crystal & space group & system & functional & density of states within about 0.4 eV of the Fermi level [states/eV per atom] \\
\hline
NbSiC2 & P63mc & neutral C-on-Si antisite, 32-atom cell & DFT-PBEsol & 0.346 \\